Simulation summary

amorphous In-Ga-Zn oxide (In:Ga:Zn = 3:1:2), In atom (neighbours O at 2.04, 2.05, 2.14 and 2.18 Å; nearest metal Ga at 3.06 Å; 3.31 Å from the defect) at an O vacancy (charge +2; the missing O was bonded to 2 In and 1 Ga; nearest metals Ga at 2.4 Å, In at 2.6 Å, Ga at 3.2 Å, In at 3.3 Å and Zn at 3.4 Å) by HSE06 on r²SCAN geometries (remark: such values missed their lab check, which had only other elements; a learned potential made the glass) -> quadrupole coupling C_Q of ¹¹⁵In 368 MHz, field-gradient asymmetry η 0.71
am-In2O3, In atom (bonded to 5 O at 2.08 to 2.24 Å) (the lower in coupling of 2 such), defect-free, quenched sample 3 by r²SCAN with semicore states (remark: such values missed their lab check, which had only other elements; a learned potential made the glass) -> quadrupole coupling C_Q of ¹¹⁵In 105 MHz
low-density a-InGaZnO4 model with ρ = 5.24 g·cm⁻³, In atom (bonded to 5 O; 3.28 Å from the defect) at an O vacancy (charge 0; the missing O was bonded to 1 In, 1 Ga and 1 Zn; nearest metals Ga at 1.5 Å, Zn at 1.7 Å, In at 2.3 Å, Zn at 3.0 Å and Zn at 3.2 Å) by r²SCAN (remark: such values missed their lab check, which had only other elements; a learned potential made the glass; the structure isn't a minimum in HSE06) -> quadrupole coupling C_Q of ¹¹⁵In -148 MHz, field-gradient asymmetry η 0.64
amorphous multicomponent oxide with In, Ga and Zn cations in a mole ratio of 4:2:3, In atom (bonded to 5 O; 3.83 Å from the defect) at an O vacancy holding one H (charge +1; as H on metal; the missing O was bonded to 1 In, 1 Ga and 1 Zn; nearest metals Ga at 1.8 Å, In at 2.1 Å, Zn at 2.4 Å, In at 3.2 Å and Zn at 3.3 Å) by LAK on r²SCAN geometries (remark: such values missed their lab check, which had only other elements; a learned potential made the glass) -> quadrupole coupling C_Q of ¹¹⁵In 210 MHz
amorphous indium-gallium oxide (1:2 In:Ga), In atom (bonded to 6 O; 3.80 Å from the defect) at an O vacancy (charge 0; the missing O was bonded to 1 In and 2 Ga; nearest metals Ga at 1.4 Å, Ga at 2.0 Å, In at 2.1 Å, Ga at 3.4 Å and Ga at 3.4 Å) by r²SCAN (remark: such values missed their lab check, which had only other elements; a learned potential made the glass) -> quadrupole coupling C_Q of ¹¹⁵In -311 MHz, field-gradient asymmetry η 0.62
amorphous In-Ga-Zn oxide (In:Ga:Zn = 5:1:3), In atom (bonded to 6 O at 2.11 to 2.39 Å), defect-free, quenched sample 4 by r²SCAN with semicore states (remark: such values missed their lab check, which had only other elements; a learned potential made the glass) -> quadrupole coupling C_Q of ¹¹⁵In -98 MHz
amorphous In-Ga-Zn oxide (In:Ga:Zn = 4:1:1), In atom (bonded to 5 O; 2.89 Å from the defect) at interstitial H (charge -1; as a hydroxyl; nearest metals In at 2.4 Å, In at 2.5 Å, In at 2.8 Å, In at 2.9 Å and In at 2.9 Å) by HSE06 on r²SCAN geometries (remark: such values missed their lab check, which had only other elements; a learned potential made the glass; it may ionize in a larger cell; metals trap two of the electrons, and in HSE06 such forms are almost never as stable as charge +1; includes a lasting rearrangement of the glass; the sign means little, as η is near 1) -> quadrupole coupling C_Q of ¹¹⁵In -321 MHz
amorphous multicomponent oxide with In, Ga and Zn cations in a mole ratio of 3:1:1, In atom (bonded to 5 O; 3.55 Å from the defect) at an O vacancy holding one H (charge +1; as H on metal; the missing O was bonded to 2 In, 1 Ga and 1 Zn; nearest metals Ga at 1.9 Å, In at 2.4 Å, In at 2.5 Å, Zn at 2.6 Å and In at 3.4 Å) by LAK on r²SCAN geometries (remark: such values missed their lab check, which had only other elements; a learned potential made the glass) -> quadrupole coupling C_Q of ¹¹⁵In 187 MHz
amorphous multicomponent oxide with In, Ga and Zn cations in a mole ratio of 2:1:1, In atom (bonded to 6 O; 2.92 Å from the defect) at interstitial H (charge -1; as a hydroxyl; nearest metals In at 2.5 Å, In at 2.7 Å, Zn at 2.8 Å, Zn at 2.8 Å and In at 2.9 Å) by r²SCAN (remark: such values missed their lab check, which had only other elements; a learned potential made the glass; the structure isn't a minimum in HSE06; metals trap two of the electrons, and in HSE06 such forms are almost never as stable as charge +1; includes a lasting rearrangement of the glass; the sign means little, as η is near 1) -> quadrupole coupling C_Q of ¹¹⁵In 91 MHz, field-gradient asymmetry η 0.93
amorphous multicomponent oxide with In, Ga and Zn cations in a mole ratio of 2:1:2, In atom (bonded to 5 O; to 4 O without the defect; 3.98 Å from the defect) at an O vacancy (charge +2; the missing O was bonded to 1 Ga and 3 Zn; nearest metals Ga at 1.8 Å, Zn at 2.0 Å, Zn at 2.2 Å, Zn at 2.7 Å and In at 3.6 Å) by LAK on r²SCAN geometries (remark: such values missed their lab check, which had only other elements; a learned potential made the glass) -> quadrupole coupling C_Q of ¹¹⁵In -265 MHz
amorphous indium-gallium oxide (3:1 In:Ga), In atom (bonded to 6 O; 3.84 Å from the defect) at an O vacancy (charge 0; the missing O was bonded to 1 In and 2 Ga; nearest metals Ga at 1.6 Å, Ga at 1.9 Å, In at 2.0 Å, Ga at 3.2 Å and In at 3.2 Å) by HSE06 on r²SCAN geometries (remark: such values missed their lab check, which had only other elements; a learned potential made the glass) -> quadrupole coupling C_Q of ¹¹⁵In -197 MHz
amorphous multicomponent oxide with In, Ga and Zn cations in a mole ratio of 5:1:6, In atom (bonded to 6 O; to 5 O without the defect; 3.07 Å from the defect) at interstitial H (charge -1; as a hydroxyl; nearest metals Zn at 2.1 Å, In at 2.4 Å, Zn at 2.5 Å, Zn at 2.6 Å and Zn at 2.9 Å) by HSE06 on r²SCAN geometries (remark: such values missed their lab check, which had only other elements; a learned potential made the glass; the structure isn't a minimum in HSE06; it may ionize in a larger cell; metals trap two of the electrons, and in HSE06 such forms are almost never as stable as charge +1; includes a lasting rearrangement of the glass) -> quadrupole coupling C_Q of ¹¹⁵In 114 MHz
amorphous indium-zinc oxide (1:1 In:Zn), In atom (bonded to 6 O; to 5 O without the defect; 2.91 Å from the defect) at interstitial H (charge +1; as a hydroxyl; nearest metals In at 2.5 Å, In at 2.6 Å, In at 2.9 Å, In at 3.2 Å and Zn at 3.2 Å) by r²SCAN (remark: such values missed their lab check, which had only other elements; a learned potential made the glass; includes a lasting rearrangement of the glass) -> quadrupole coupling C_Q of ¹¹⁵In -239 MHz, field-gradient asymmetry η 0.48
amorphous multicomponent oxide with In, Ga and Zn cations in a mole ratio of 1:3:2, In atom (bonded to 6 O; 2.43 Å from the defect) at an O vacancy (charge 0; the missing O was bonded to 1 In and 3 Ga; nearest metals Ga at 1.4 Å, Ga at 1.5 Å, Ga at 2.4 Å, In at 2.4 Å and Ga at 3.2 Å) by r²SCAN (remark: such values missed their lab check, which had only other elements; a learned potential made the glass) -> quadrupole coupling C_Q of ¹¹⁵In -186 MHz, field-gradient asymmetry η 0.55
amorphous multicomponent oxide with In, Ga and Zn cations in a mole ratio of 10:1:1, In atom (bonded to 5 O at 2.03 to 2.19 Å), defect-free, quenched sample 3 by HSE06 on r²SCAN geometries (remark: such values missed their lab check, which had only other elements; a learned potential made the glass) -> quadrupole coupling C_Q of ¹¹⁵In 283 MHz
amorphous multicomponent oxide with In, Ga and Zn cations in a mole ratio of 2:2:1, In atom (bonded to 5 O; 3.98 Å from the defect) at interstitial H (charge -1; as H on metal; nearest metals Ga at 1.6 Å, In at 2.7 Å, Zn at 2.8 Å, In at 3.1 Å and Ga at 3.5 Å) by r²SCAN (remark: such values missed their lab check, which had only other elements; a learned potential made the glass; usually not the lowest form at this charge; includes a lasting rearrangement of the glass; the sign means little, as η is near 1) -> quadrupole coupling C_Q of ¹¹⁵In -152 MHz, field-gradient asymmetry η 0.96